crystal; system; method; remark; result
Si-N bond-breaking reaction in wet etching of silicon nitride by aqueous F⁻ (cluster model SiF₃-N(SiH₃)₂); no extra explicit H2O, [etchant] = 1 M, associative mechanism; r2SCAN-D4/SMD//B3LYP-D4; "this method missed its lab check; with so few waters the separated reactants lie too high, so the etchant seems too reactive"; "ΔG of the reactant complex vs. separated reactants (25 °C) 16.5 kJ/mol; free energy of the Si–F bond-forming transition state TS1 relative to the isolated reactants at 25 °C 18.4 kJ/mol; G_rel of the intermediate (adduct, 25 °C, separated reactants as reference) -122.5 kJ/mol; free energy of the product complex with respect to the isolated reactants at 25 °C 32.2 kJ/mol"
aqueous Si-O scission with HF₂⁻ as the etching species (Si(OH)₂F-OSi(OH)₃ cluster for SiO₂); 4 additional explicit water molecules, 1 M etchant, associative mechanism; ωB97M-V/SMD//B3LYP-D4; this method missed its lab check; "ΔG of the reactant complex vs. separated reactants (25 °C) -2.6 kJ/mol; Gibbs energy of activation for TS1 measured from the separated reactants (Si-F formation and H transfer, 25 °C) 20.1 kJ/mol; G_rel of the intermediate (adduct, 25 °C, separated reactants as reference) -0.2 kJ/mol; free energy of the product complex with respect to the isolated reactants at 25 °C -16.5 kJ/mol"
the aqueous oxidation of the Si-H bond of SiH(SiH3)2-H (a cluster model of silicon) by HO2⁻; 2 further explicit waters, etchant at 1 mol/L, multistep oxidation; LC-ωPBE-D3(BJ)/SMD//B3LYP-D4; this method missed its lab check; "ΔG of the reactant complex vs. separated reactants (25 °C) 33.0 kJ/mol; free energy of the Si–O bond-forming transition state TS1 relative to the isolated reactants at 25 °C 38.5 kJ/mol; G_rel of the intermediate (adduct, 25 °C, separated reactants as reference) 37.9 kJ/mol; ΔG(TS2) vs. separated reactants (O–H formation, Si–H and O–O scission, H transfer, 25 °C) 112.2 kJ/mol; free energy of the product complex with respect to the isolated reactants at 25 °C -408.8 kJ/mol"
aqueous oxidation of the Si-H bond of SiH2(NH2)-H (a cluster model of hydrogen-rich nitride or polysilazane) by peracetic acid; with 3 extra water molecules treated explicitly, 1 mol L⁻¹ etchant, oxidation via a multistep mechanism; ωB97M-V/C-PCM//B3LYP-D4; this method missed its lab check; "ΔG of the reactant complex vs. separated reactants (25 °C) 28.5 kJ/mol; G_rel of the intermediate (adduct, 25 °C, separated reactants as reference) -19.8 kJ/mol; Gibbs free energy change from the free reactants to the second transition state (H–O bond forms as the Si–H and O–O bonds break) at 25 °C 51.1 kJ/mol; free energy of the product complex with respect to the isolated reactants at 25 °C -452.8 kJ/mol"
W-O bond breaking by H2O in the water-solvated WO₂(OH)-OWO₂OH cluster model of WO₃; pure-water hydrolysis, 4 explicit water molecules added; r2SCAN-D4/SMD//B3LYP-D4; "this method missed its lab check; includes the metal's uptake of water; the metal may hold too few waters; forms with a further bridge, which can be much lower, were left out"; "ΔG of the reactant complex vs. separated reactants (25 °C) -61.4 kJ/mol; Gibbs energy of the activated complex for tungsten–oxygen bond rupture minus that of the isolated reactants at 25 °C -15.2 kJ/mol; free energy of the product complex with respect to the isolated reactants at 25 °C -32.9 kJ/mol"
HF-assisted H₂O₂ oxidation of the Si-Si bond of the Si model cluster SiHF₂-SiH₃ in aqueous solution; extra explicit H2O: 3, etchant: 1 M and preassociated, oxidation: multistep; DLPNO-CCSD(T)/CBS//B3LYP-D4 plus ωB97M-V/SMD solvation; this method missed its lab check; "ΔG of the reactant complex vs. separated reactants (25 °C) 25.1 kJ/mol; G_rel of the intermediate (adduct, 25 °C, separated reactants as reference) 47.1 kJ/mol; ΔG_TS2 relative to the separated reactants, 2 Si-O bond formations with Si-Si and O-O scission, 25 °C 62.7 kJ/mol; free energy of the product complex with respect to the isolated reactants at 25 °C -554.5 kJ/mol"
aqueous Si-Ge scission with HF₂⁻ as the etching species (SiH₂(GeH₃)-GeH₃ cluster for SiGe); no extra explicit H2O, [etchant] = 1 M, associative mechanism; ωB97M-V/SMD//B3LYP-D4; "this method missed its lab check; with so few waters the separated reactants lie too high, so the etchant seems too reactive"; "ΔG of the reactant complex vs. separated reactants (25 °C) 25.2 kJ/mol; free energy of the Si–F bond-forming transition state TS1 relative to the isolated reactants at 25 °C 61.9 kJ/mol; relative Gibbs energy of intermediate 1 (adduct, 25 °C, separated reactants = 0) 55.9 kJ/mol; Gibbs energy at 25 °C of the second transition state, where the silicon–germanium bond breaks, referenced to infinitely separated reactants 62.2 kJ/mol; free energy of intermediate 2, with the bond cleaved and a new group on the centre, relative to the isolated reactants at 25 °C 51.2 kJ/mol; G(TS3, H transfer) − G(isolated reactants) at 25 °C 55.0 kJ/mol"
wet-etch step in which HF in water breaks the Ga-As bond of the GaAs cluster model Ga(OH)₂(H₂O)-AsH₂; extra explicit waters: 2, etchant: 1 M, path: new group binds to the metal first; LC-ωPBE-D3(BJ)/SMD//B3LYP-D4; "this method missed its lab check; includes the metal's uptake of water; the metal may hold too few waters"; "ΔG of the reactant complex vs. separated reactants (25 °C) -4.9 kJ/mol; Gibbs energy of the first transition state relative to the separated reactants (Ga-F forms, Ga-O breaks and 2 H transfers, 25 °C) 35.5 kJ/mol; Gibbs free energy at 25 °C of intermediate Int1 (after the metal binds a new ligand other than water, before bond cleavage) referenced to the infinitely separated reactants -19.7 kJ/mol; ΔG(TS2, 3 H transfers) vs. separated reactants at 25 °C 42.1 kJ/mol; Gibbs free energy of the second intermediate (bond intact, new non-water ligand on the metal) relative to the separated reactants at 25 °C 0.5 kJ/mol; free energy of the product complex with respect to the isolated reactants at 25 °C -10.1 kJ/mol"
the aqueous oxidation of the Si-Si bond of SiH2(NH2)-SiH3 (a cluster model of silicon-rich nitride) by HO2⁻; 3 further explicit waters, etchant at 1 mol/L, multistep oxidation; r2SCAN-D4/SMD//B3LYP-D4; this method missed its lab check; "ΔG of the reactant complex vs. separated reactants (25 °C) 13.2 kJ/mol; free energy of the Si–O bond-forming transition state TS1 relative to the isolated reactants at 25 °C 27.6 kJ/mol; free energy at 25 °C of the 1st intermediate, before bond scission, taking the separated reactants as zero 16.9 kJ/mol; free-energy barrier height of TS2 vs. free reactants (Si–O made, Si–O broken), 25 °C 39.1 kJ/mol; ΔG of the second intermediate vs. separated reactants (adduct, 25 °C) 0.6 kJ/mol; Gibbs energy of the third transition state relative to the separated reactants (Si-O forms, Si-Si breaks and O-O breaks, 25 °C) -3.0 kJ/mol"
the aqueous cleavage of the Ta-O bond of TaO(OH)2-OTaO(OH)2 (a cluster model of Ta2O5) by HF2⁻ with NH4⁺; 3 further explicit waters, etchant at 1 mol/L, its parts already together, a path on which the metal first binds the new group; r2SCAN-D4/SMD//B3LYP-D4; "this method missed its lab check; includes the metal's uptake of water; the metal may hold too few waters; forms with a further bridge, which can be much lower, were left out"; "ΔG of the reactant complex vs. separated reactants (25 °C) -77.7 kJ/mol; Gibbs free energy at 25 °C of intermediate Int1 (after the metal binds a new ligand other than water, before bond cleavage) referenced to the infinitely separated reactants -131.6 kJ/mol; ΔG(TS3, 2 H transfers) vs. separated reactants at 25 °C -114.7 kJ/mol; Gibbs energy ΔG at 25 °C of the third intermediate referenced to the separated reactants (uncleaved bond, new ligand other than water at the metal centre) -139.4 kJ/mol; free energy of the product complex with respect to the isolated reactants at 25 °C -130.8 kJ/mol"
Ti-N bond cleavage of TiF₃-NHTi(OH)₃ by aqueous HO₂⁻ with retention of its O-O bond, as a cluster model of the oxidised surface of a nitride of Ti; extra explicit waters: 3, etchant: 1 M, path: new group binds to the metal first; ωB97M-V/C-PCM//B3LYP-D4; "this method missed its lab check; includes the metal's uptake of water; the metal may hold too few waters; forms with a further bridge, which can be much lower, were left out"; "ΔG of the reactant complex vs. separated reactants (25 °C) -159.6 kJ/mol; free energy of the Ti–O bond-forming transition state TS1 relative to the isolated reactants at 25 °C -122.6 kJ/mol; Gibbs free energy at 25 °C of intermediate Int1 (after the metal binds a new ligand other than water, before bond cleavage) referenced to the infinitely separated reactants -142.3 kJ/mol; Gibbs free energy change from the isolated reactants to the second transition state (hydrogen transfer) at 25 °C -126.1 kJ/mol; Gibbs free energy of the second intermediate (bond intact, new non-water ligand on the metal) relative to the separated reactants at 25 °C -159.4 kJ/mol; ΔG(TS3, 2 H transfers) vs. separated reactants at 25 °C -155.8 kJ/mol"
hydrolytic cleavage of the aluminum–oxygen bond of the Al₂O₃ model compound AlF₂(H₂O)-OAl(OH)₂(H₂O) by H₃O⁺ in aqueous acid; hydrolytic pathway, 1 M etchant, 3 added explicit waters; ωB97M-V/SMD//B3LYP-D4; "this method missed its lab check; includes the metal's uptake of water; the metal may hold too few waters; forms with a further bridge, which can be much lower, were left out"; "ΔG of the reactant complex vs. separated reactants (25 °C) -51.1 kJ/mol; Gibbs energy of the activated complex for aluminum–oxygen bond rupture minus that of the isolated reactants at 25 °C -8.9 kJ/mol; free energy of the product complex with respect to the isolated reactants at 25 °C -34.5 kJ/mol"
wet-etch step in which HF in water breaks the Sn-O bond of the SnO₂ cluster model Sn(OH)₃-OSn(OH)₃; extra explicit waters: 6, etchant: 1 M, path: new group binds to the metal first; LC-ωPBE-D3(BJ)/SMD//B3LYP-D4; "this method missed its lab check; includes the metal's uptake of water; the metal may hold too few waters; forms with a further bridge, which can be much lower, were left out"; "ΔG of the reactant complex vs. separated reactants (25 °C) -113.7 kJ/mol; first transition-state Gibbs energy referenced to infinitely separated reactants (tin–fluorine bond formation and 2 hydrogen transfers, 25 °C) -70.8 kJ/mol; Gibbs free energy at 25 °C of intermediate Int1 (after the metal binds a new ligand other than water, before bond cleavage) referenced to the infinitely separated reactants -138.7 kJ/mol; Gibbs free energy of the second intermediate (bond intact, new non-water ligand on the metal) relative to the separated reactants at 25 °C -84.8 kJ/mol; free energy of the product complex with respect to the isolated reactants at 25 °C -115.5 kJ/mol"
Si nitride Si-N bond cleavage by OH⁻ (SiF₃-N(SiH₃)₂ cluster, aqueous phase); 6 additional explicit water molecules, 1 M etchant, associative mechanism; PBE0-D3(BJ)/SMD//B3LYP-D4; this method missed its lab check; "ΔG of the reactant complex vs. separated reactants (25 °C) 33.9 kJ/mol; relative Gibbs energy of intermediate 1 (adduct, 25 °C, separated reactants = 0) -70.5 kJ/mol; ΔG of the second intermediate vs. separated reactants (adduct, 25 °C) -25.8 kJ/mol; ΔG(TS3, 3 H transfers) vs. separated reactants at 25 °C 3.0 kJ/mol; G_rel of the 3rd intermediate (adduct, T = 25 °C, zero at isolated reactants) -48.0 kJ/mol; free energy of the product complex with respect to the isolated reactants at 25 °C -89.1 kJ/mol"
aqueous cleavage of the Zn-O bond of Zn(OH)(H2O)2-OSn(OH)3 (a cluster model of an oxide of In, Ga, Zn or Sn, such as IGZO or ITO) by H2O2 (keeping its O-O bond); extra explicit waters: 3, etchant: 1 M, path: new group binds to the metal first; r2SCAN-D4/SMD//B3LYP-D4; "this method missed its lab check; includes the metal's uptake of water; the metal may hold too few waters; forms with a further bridge, which can be much lower, were left out"; "ΔG of the reactant complex vs. separated reactants (25 °C) -114.9 kJ/mol; free energy of the Zn–O bond-forming transition state TS1 relative to the isolated reactants at 25 °C -94.6 kJ/mol; Gibbs free energy at 25 °C of intermediate Int1 (after the metal binds a new ligand other than water, before bond cleavage) referenced to the infinitely separated reactants -106.1 kJ/mol; Gibbs free energy of the second intermediate (bond intact, new non-water ligand on the metal) relative to the separated reactants at 25 °C -106.0 kJ/mol; free energy at 25 °C of the third activated complex (cleavage of the Zn-O bond) with the separated reactants taken as zero -78.5 kJ/mol; free energy of the product complex with respect to the isolated reactants at 25 °C -86.7 kJ/mol"
aqueous Ge-Si scission with OH⁻ as the etching species (GeH₂(SiH₃)-SiH₃ cluster for SiGe); 2 more waters included explicitly, 1 mol dm⁻³ etchant, proceeds directly with no adduct; ωB97M-V/C-PCM//B3LYP-D4; this method missed its lab check; "ΔG of the reactant complex vs. separated reactants (25 °C) 36.6 kJ/mol; ΔG‡ of the first step (concerted Ge–O formation and Ge–Si cleavage) measured from the separated reactants at 25 °C 98.0 kJ/mol; ΔG of the intermediate vs. separated reactants (bond broken, new group bound to the center, 25 °C) 84.6 kJ/mol; Gibbs free energy change from the isolated reactants to the second transition state (hydrogen transfer) at 25 °C 93.5 kJ/mol; free energy of the product complex with respect to the isolated reactants at 25 °C 27.6 kJ/mol"
aqueous reaction Si(NH₂)F₂-N(SiH₃)₂ + H₃PO₄ + H₃O⁺ (Si–N cleavage, silicon nitride cluster model); with 3 extra water molecules treated explicitly, 1 mol L⁻¹ preassembled etchant, via an associative pathway; ωB97M-V/SMD//B3LYP-D4; this method missed its lab check; "ΔG of the reactant complex vs. separated reactants (25 °C) 10.7 kJ/mol; relative Gibbs energy of intermediate 1 (adduct, 25 °C, separated reactants = 0) -21.3 kJ/mol; Gibbs free energy of TS2 (Si–O bond formation) relative to the separated reactants at 25 °C -11.0 kJ/mol; ΔG of the second intermediate vs. separated reactants (adduct, 25 °C) -30.9 kJ/mol; G(TS3, H transfer) − G(isolated reactants) at 25 °C -1.0 kJ/mol; G_rel of the 3rd intermediate (adduct, T = 25 °C, zero at isolated reactants) -51.6 kJ/mol"
the aqueous oxidation of the Ge-Ge bond of GeH(OH)2-GeH3 (a cluster model of germanium) by H2O2 with NH3; 3 further explicit waters, etchant at 1 mol/L, its parts already together, multistep oxidation; LC-ωPBE-D3(BJ)/SMD//B3LYP-D4; this method missed its lab check; "ΔG of the reactant complex vs. separated reactants (25 °C) 25.2 kJ/mol; G_rel of the intermediate (adduct, 25 °C, separated reactants as reference) 46.6 kJ/mol; second transition-state free energy at 25 °C for germanium–oxygen bond formation with hydrogen transfer and cleavage of the Ge–Ge and O–O bonds, referenced to infinitely separated reactants 136.1 kJ/mol; free energy of the product complex with respect to the isolated reactants at 25 °C -346.5 kJ/mol"
the aqueous oxidation of the Si-Si bond of SiH(SiH3)2-SiH3 (a cluster model of silicon) by H2O2; 1 further explicit water, etchant at 1 mol/L, multistep oxidation; DLPNO-CCSD(T)/CBS//B3LYP-D4 plus ωB97M-V/SMD solvation; this method missed its lab check; "ΔG of the reactant complex vs. separated reactants (25 °C) 30.6 kJ/mol; free energy of the Si–O bond-forming transition state TS1 relative to the isolated reactants at 25 °C 152.4 kJ/mol; free energy of the intermediate before bond cleavage with respect to the isolated reactants at 25 °C 146.6 kJ/mol; free energy of the second transition state (formation of the Si-O bond with cleavage of the Si-Si and O-O bonds) with respect to the isolated reactants at 25 °C 144.7 kJ/mol; free energy of the product complex with respect to the isolated reactants at 25 °C -462.7 kJ/mol"
hydrolysis of the Ge-Ge bond in GeH₂(GeH₃)-GeH₃ (a cluster model of germanium) in aqueous solution; cluster-continuum, 1 added explicit waters, pure H2O, direct pathway without adduct intermediate; ωB97M-V/C-PCM//B3LYP-D4; this method missed its lab check; "ΔG of the reactant complex vs. separated reactants (25 °C) 32.5 kJ/mol; TS Gibbs energy relative to the separated reactants at 25 °C (Ge-O formation, Ge-Ge rupture, H transfer) 192.0 kJ/mol; free energy of the product complex with respect to the isolated reactants at 25 °C 48.4 kJ/mol"
SiH(SiH₃)(OH)-SiH₃ + HF + H₃O⁺ (aqueous Si–Si cleavage, Si cluster model); with 3 extra water molecules treated explicitly, 1 mol L⁻¹ preassembled etchant, via an associative pathway; r2SCAN-D4/SMD//B3LYP-D4; this method missed its lab check; "ΔG of the reactant complex vs. separated reactants (25 °C) 22.9 kJ/mol; Gibbs energy of activation for TS1 measured from the separated reactants (Si-F formation and H transfer, 25 °C) 79.1 kJ/mol; relative Gibbs energy of intermediate 1 (adduct, 25 °C, separated reactants = 0) 64.9 kJ/mol; ΔG of the second intermediate vs. separated reactants (adduct, 25 °C) 30.7 kJ/mol; Gibbs energy of the third transition state relative to the separated reactants (Si-Si breaks and 2 H transfers, 25 °C) 110.8 kJ/mol; free energy of the product complex with respect to the isolated reactants at 25 °C -83.6 kJ/mol"
cleavage of the Si–N bond of the SiF₂-NH unit of cyclic SiF₂NH(SiH₂NH), a cluster model of Si3N4, by F⁻ in aqueous solution; 3 additional explicit water molecules, 1 M etchant, associative mechanism; ωB97M-V/C-PCM//B3LYP-D4; this method missed its lab check; "ΔG of the reactant complex vs. separated reactants (25 °C) 27.2 kJ/mol; free energy of the Si–F bond-forming transition state TS1 relative to the isolated reactants at 25 °C 33.8 kJ/mol; relative Gibbs energy of intermediate 1 (adduct, 25 °C, separated reactants = 0) -17.4 kJ/mol; Gibbs free energy change from the isolated reactants to the second transition state (hydrogen transfer) at 25 °C 12.3 kJ/mol; ΔG of the second intermediate vs. separated reactants (adduct, 25 °C) -2.6 kJ/mol; G_rel of the 3rd intermediate (adduct, T = 25 °C, zero at isolated reactants) -3.0 kJ/mol"
acid hydrolysis of the Ge–O bond in Ge(OH)₃-OSiH₃ (a cluster model of SiGe oxide) with aqueous H₃O⁺; 4 additional explicit water molecules, 1 M etchant, associative mechanism; r2SCAN-D4/SMD//B3LYP-D4; "this method missed its lab check; probably too high, as the hydronium must stay beside the bond"; "ΔG of the reactant complex vs. separated reactants (25 °C) 18.1 kJ/mol; free energy of the Ge–O bond-forming transition state TS1 relative to the isolated reactants at 25 °C 37.5 kJ/mol; relative Gibbs energy of intermediate 1 (adduct, 25 °C, separated reactants = 0) 31.1 kJ/mol; Gibbs free energy change from the isolated reactants to the second transition state (hydrogen transfer) at 25 °C 40.2 kJ/mol; ΔG of the second intermediate vs. separated reactants (adduct, 25 °C) 37.5 kJ/mol; G_rel of the 3rd intermediate (adduct, T = 25 °C, zero at isolated reactants) 44.1 kJ/mol"
H₂O₂-induced Ti–N bond breaking without O–O dissociation at an oxidized titanium nitride surface in water (cluster model: TiF₃-NHTi(OH)₃); extra explicit waters: 3, etchant: 1 M, path: new group binds to the metal first; ωB97M-V/C-PCM//B3LYP-D4; "this method missed its lab check; includes the metal's uptake of water; the metal may hold too few waters; forms with a further bridge, which can be much lower, were left out"; "ΔG of the reactant complex vs. separated reactants (25 °C) -87.8 kJ/mol; free energy of the Ti–O bond-forming transition state TS1 relative to the isolated reactants at 25 °C -56.6 kJ/mol; Gibbs free energy at 25 °C of intermediate Int1 (after the metal binds a new ligand other than water, before bond cleavage) referenced to the infinitely separated reactants -86.1 kJ/mol; Gibbs free energy change from the isolated reactants to the second transition state (hydrogen transfer) at 25 °C -82.7 kJ/mol; Gibbs free energy of the second intermediate (bond intact, new non-water ligand on the metal) relative to the separated reactants at 25 °C -82.0 kJ/mol; G(TS3, H transfer) − G(isolated reactants) at 25 °C -75.8 kJ/mol"
the aqueous oxidation of the Si-Si bond of SiHF2-SiH3 (a cluster model of silicon) by H2O2 with HCl; 3 further explicit waters, etchant at 1 mol/L, its parts already together, multistep oxidation; LC-ωPBE-D3(BJ)/SMD//B3LYP-D4; this method missed its lab check; "ΔG of the reactant complex vs. separated reactants (25 °C) 22.0 kJ/mol; G_rel of the intermediate (adduct, 25 °C, separated reactants as reference) 47.9 kJ/mol; Gibbs energy of the second transition state relative to the separated reactants (2 Si-O bonds form, Si-Si breaks, O-O breaks and H transfer, 25 °C) 93.0 kJ/mol; free energy of the product complex with respect to the isolated reactants at 25 °C -527.4 kJ/mol"
cleavage by aqueous H₃PO₄ of the Ti–N bond in a Ti(OH)₃-NHTi(OH)₃ cluster modeling the oxidized surface of titanium nitride; extra explicit waters: 3, etchant: 1 M, path: new group binds to the metal first; r2SCAN-D4/SMD//B3LYP-D4; "this method missed its lab check; includes the metal's uptake of water; the metal may hold too few waters; forms with a further bridge, which can be much lower, were left out"; "ΔG of the reactant complex vs. separated reactants (25 °C) -50.0 kJ/mol; free energy of the Ti–O bond-forming transition state TS1 relative to the isolated reactants at 25 °C -31.2 kJ/mol; Gibbs free energy change from the separated reactants to the bond-intact intermediate bearing a new non-water ligand on the metal center at 25 °C -82.0 kJ/mol; free energy of the product complex with respect to the isolated reactants at 25 °C -129.9 kJ/mol"
aqueous cleavage of the Si-O bond of Si(OPO(OH)2)(OSiH3)2-OSiH3 (a cluster model of SiO2) by H3PO4; 3 additional explicit water molecules, 1 M etchant, associative mechanism; ωB97M-V/C-PCM//B3LYP-D4; this method missed its lab check; ΔG of the reactant complex vs. separated reactants (25 °C) -14.6 kJ/mol
aqueous Hf-O scission with the HF/H₃O⁺ pair as the etchant (Hf(OH)F₂-OHf(OH)₃ cluster for HfO₂); 3 more waters included explicitly, 1 mol dm⁻³ etchant with its components already associated, metal first takes up the new ligand; PBE0-D3(BJ)/SMD//B3LYP-D4; "this method missed its lab check; includes the metal's uptake of water; the metal may hold too few waters; forms with a further bridge, which can be much lower, were left out"; "ΔG of the reactant complex vs. separated reactants (25 °C) -138.6 kJ/mol; Gibbs free energy at 25 °C of intermediate Int1 (after the metal binds a new ligand other than water, before bond cleavage) referenced to the infinitely separated reactants -167.5 kJ/mol; ΔG(TS2, 2 H transfers) vs. separated reactants at 25 °C -128.7 kJ/mol; Gibbs free energy of the second intermediate (bond intact, new non-water ligand on the metal) relative to the separated reactants at 25 °C -176.9 kJ/mol; free energy at 25 °C of the third activated complex (cleavage of the Hf-O bond) with the separated reactants taken as zero -113.7 kJ/mol; free energy of the product complex with respect to the isolated reactants at 25 °C -161.8 kJ/mol"
the aqueous oxidation of the Si-Ge bond of Si(OH)-Ge at a corner of a ten-atom cage cut from silicon and capped with H, as on a (111) face, with Si elsewhere (a cluster model of SiGe) by peracetic acid; 3 further explicit waters, etchant at 1 mol/L, multistep oxidation; r2SCAN-D4/SMD//B3LYP-D4; this method missed its lab check; "ΔG of the reactant complex vs. separated reactants (25 °C) 15.3 kJ/mol; Gibbs energy of activation for TS1 measured from the separated reactants (Si-O formation and H transfer, 25 °C) 64.1 kJ/mol; G_rel of the intermediate (adduct, 25 °C, separated reactants as reference) 58.4 kJ/mol; Gibbs free energy change from the free reactants to the second transition state (Ge–O bond forms as the Si–Ge and O–O bonds break) at 25 °C 51.5 kJ/mol; free energy of the product complex with respect to the isolated reactants at 25 °C -406.7 kJ/mol"
wet-etch step in which H₃PO₄ in water breaks the Ga-P bond of the GaP cluster model Ga(OH)₂(H₂O)-PH₂; extra explicit waters: 4, etchant: 1 M, path: new group binds to the metal first; ωB97M-V/SMD//B3LYP-D4; "this method missed its lab check; includes the metal's uptake of water; the metal may hold too few waters"; "ΔG of the reactant complex vs. separated reactants (25 °C) -24.0 kJ/mol; free energy of the Ga–O bond-forming transition state TS1 relative to the isolated reactants at 25 °C 0.6 kJ/mol; Gibbs free energy at 25 °C of intermediate Int1 (after the metal binds a new ligand other than water, before bond cleavage) referenced to the infinitely separated reactants -35.2 kJ/mol; Gibbs free energy change from the isolated reactants to the second transition state (hydrogen transfer) at 25 °C 30.8 kJ/mol; Gibbs free energy of the second intermediate (bond intact, new non-water ligand on the metal) relative to the separated reactants at 25 °C -6.2 kJ/mol; free energy of the product complex with respect to the isolated reactants at 25 °C -35.0 kJ/mol"
Si nitride Si-N bond cleavage by H₂PO₄⁻ (Si(OH)F₂-NHSiH₃ cluster, aqueous phase); 3 additional explicit water molecules, 1 M etchant, associative mechanism; ωB97M-V/C-PCM//B3LYP-D4; this method missed its lab check; "ΔG of the reactant complex vs. separated reactants (25 °C) -2.7 kJ/mol; free energy of the Si–O bond-forming transition state TS1 relative to the isolated reactants at 25 °C 8.0 kJ/mol; relative Gibbs energy of intermediate 1 (adduct, 25 °C, separated reactants = 0) -5.3 kJ/mol; Gibbs free energy change from the isolated reactants to the second transition state (hydrogen transfer) at 25 °C 21.4 kJ/mol; ΔG of the second intermediate vs. separated reactants (adduct, 25 °C) -0.7 kJ/mol; free energy at 25 °C of the third activated complex (cleavage of the Si-N bond) with the separated reactants taken as zero 12.3 kJ/mol"
aqueous-phase oxidation of SiH₂(GeH₃)-GeH₃ (a cluster representing SiGe) at the Si-Ge bond by the HO₂⁻ ion; with 2 extra water molecules treated explicitly, 1 mol L⁻¹ etchant, oxidation via a multistep mechanism; ωB97M-V/C-PCM//B3LYP-D4; this method missed its lab check; "ΔG of the reactant complex vs. separated reactants (25 °C) 41.8 kJ/mol; free energy of the Si–O bond-forming transition state TS1 relative to the isolated reactants at 25 °C 27.7 kJ/mol; G_rel of the intermediate (adduct, 25 °C, separated reactants as reference) 4.2 kJ/mol; Gibbs free energy change from the free reactants to the second transition state (Ge–O bond forms as the Si–Ge and O–O bonds break and hydrogen is transferred) at 25 °C 37.4 kJ/mol; free energy of the product complex with respect to the isolated reactants at 25 °C -410.9 kJ/mol"